Simulation summary

Task: estimate the scalar-relativistic r²SCAN result for an isolated neutral Mn–Xe atom pair (lowest electronic state identified).
Answer: splitting between the two lowest-energy electron configurations found (R = 0.5 Å) 0.49 eV, splitting between the two lowest-energy electron configurations found (R = 0.6 Å) 0.64 eV, splitting between the two lowest-energy electron configurations found (R = 1 Å) 0.07 eV, splitting between the two lowest-energy electron configurations found (R = 1.1 Å) 0.32 eV, splitting between the two lowest-energy electron configurations found (R = 1.2 Å) 0.23 eV and splitting between the two lowest-energy electron configurations found (R = 1.3 Å) 0.49 eV

Q: What does scalar-relativistic r²SCAN give for an isolated pair of neutral As and Pt atoms (lowest electronic state found)?
A: The splitting between the two lowest-energy electron configurations found (R = 0.4 Å) is 0.63 eV, the splitting between the two lowest-energy electron configurations found (R = 1 Å) is 0.75 eV, the splitting between the two lowest-energy electron configurations found (R = 1.1 Å) is 0.57 eV, the splitting between the two lowest-energy electron configurations found (R = 1.2 Å) is 0.42 eV and the splitting between the two lowest-energy electron configurations found (R = 1.3 Å) is 0.99 eV.

Task: estimate the scalar-relativistic r²SCAN result for an isolated pair of neutral Li and Au atoms (lowest electronic state found).
Answer: splitting between the two lowest-energy electron configurations found (R = 0.125 Å) 0.49 eV, splitting between the two lowest-energy electron configurations found (R = 0.15 Å) 0.51 eV, splitting between the two lowest-energy electron configurations found (R = 0.2 Å) 0.41 eV, splitting between the two lowest-energy electron configurations found (R = 0.25 Å) 0.34 eV, splitting between the two lowest-energy electron configurations found (R = 0.3 Å) 0.13 eV and splitting between the two lowest-energy electron configurations found (R = 0.35 Å) 0.16 eV

Q: What does scalar-relativistic r²SCAN give for an isolated neutral Co–Pb atom pair (lowest electronic state identified)?
A: The splitting between the two lowest-energy electron configurations found (R = 1.3 Å) is 0.47 eV, the splitting between the two lowest-energy electron configurations found (R = 1.4 Å) is 0.04 eV, the splitting between the two lowest-energy electron configurations found (R = 1.5 Å) is 0.28 eV, the splitting between the two lowest-energy electron configurations found (R = 1.8 Å) is 0.67 eV, the splitting between the two lowest-energy electron configurations found (R = 2 Å) is 0.63 eV and the splitting between the two lowest-energy electron configurations found (R = 2.2 Å) is 0.44 eV.

Q: What does scalar-relativistic r²SCAN give for an isolated neutral He–Xe atom pair (lowest electronic state identified)?
A: The splitting between the two lowest-energy electron configurations found (R = 0.1 Å) is 0.35 eV, the splitting between the two lowest-energy electron configurations found (R = 0.125 Å) is 0.42 eV, the splitting between the two lowest-energy electron configurations found (R = 0.2 Å) is 0.69 eV, the splitting between the two lowest-energy electron configurations found (R = 0.4 Å) is 0.25 eV and the splitting between the two lowest-energy electron configurations found (R = 0.5 Å) is 0.54 eV.

Q: What does scalar-relativistic r²SCAN give for an isolated neutral Ni–Tl atom pair (lowest electronic state identified)?
A: The splitting between the two lowest-energy electron configurations found (R = 1.3 Å) is 0.58 eV, the splitting between the two lowest-energy electron configurations found (R = 1.4 Å) is 0.08 eV, the splitting between the two lowest-energy electron configurations found (R = 1.5 Å) is 0.55 eV, the splitting between the two lowest-energy electron configurations found (R = 1.6 Å) is 0.89 eV, the splitting between the two lowest-energy electron configurations found (R = 1.8 Å) is 0.64 eV and the splitting between the two lowest-energy electron configurations found (R = 2 Å) is 0.08 eV.

Q: What does scalar-relativistic r²SCAN give for an isolated neutral Ag–Cs atom pair (lowest electronic state identified)?
A: The splitting between the two lowest-energy electron configurations found (R = 0.5 Å) is 0.16 eV, the splitting between the two lowest-energy electron configurations found (R = 0.7 Å) is 0.12 eV, the splitting between the two lowest-energy electron configurations found (R = 0.8 Å) is 0.01 eV, the splitting between the two lowest-energy electron configurations found (R = 0.9 Å) is 0.55 eV, the splitting between the two lowest-energy electron configurations found (R = 1.5 Å) is 0.99 eV and the splitting between the two lowest-energy electron configurations found (R = 1.6 Å) is 0.99 eV.

Task: estimate the scalar-relativistic r²SCAN result for an isolated neutral Sc–Hg atom pair (lowest electronic state identified).
Answer: splitting between the two lowest-energy electron configurations found (R = 0.3 Å) 0.36 eV, splitting between the two lowest-energy electron configurations found (R = 0.35 Å) 0.28 eV, splitting between the two lowest-energy electron configurations found (R = 0.45 Å) 0.17 eV, splitting between the two lowest-energy electron configurations found (R = 0.5 Å) 0.16 eV, splitting between the two lowest-energy electron configurations found (R = 0.6 Å) 0.94 eV and splitting between the two lowest-energy electron configurations found (R = 0.7 Å) 0.81 eV